BaSrMgSbP (space group Cmc21) by r²SCAN + SOC → r2SCAN gap with SOC 0.89 eV
TlCaTiBr6 (space group C2/c) by r²SCAN+U+rVV10 → EFG V_zz (Ti) 8.45 ×10²¹ V/m², Ti quadrupolar asymmetry parameter η_Q 0.05, magnitude of the Ti quadrupole coupling constant 50.5 MHz, highest ν_NQR(Ti) 10.8 MHz
MgP4O11 (space group P21/c) by r²SCAN → E(VB) − E(VB−1) 0.00 eV
Hf8C4N3 (space group C2/m) by r²SCAN → average interband ε₂ between 800 and 2500 nm 27
Sr2Rh5Zn12 (space group R-3m) by r²SCAN → N(E_F) 0.67 per eV per atom
CaY3Au2 (space group Pmc21) by r²SCAN → 4d-projected electron count per Y site in the occupied bands 2.2, mean energy of the filled yttrium 4d states measured from the Fermi level -1.63 eV, 5d-projected electron count per Au site in the occupied bands 9.6, mean energy of the filled gold 5d states measured from the Fermi level -5.01 eV
Fr2PuCl6 (space group P-3m1) by r²SCAN+rVV10 → valence-band effective DOS at room temperature 9.3e+20 per cm³, spacing between the uppermost valence band and the next one of like spin 0.03 eV, energy separation between the spin-up and spin-down valence-band maxima 0.75 eV
Ba6Ag3Au (space group P21/m) by r²SCAN → 5p-projected electron count per Ba site in the occupied bands 6.0, mean energy of the filled barium 5p states measured from the Fermi level -14.55 eV, 4d-projected electron count per Ag site in the occupied bands 9.9, mean energy of the filled silver 4d states measured from the Fermi level -4.97 eV, 5d-projected electron count per Au site in the occupied bands 9.8, mean energy of the filled gold 5d states measured from the Fermi level -4.53 eV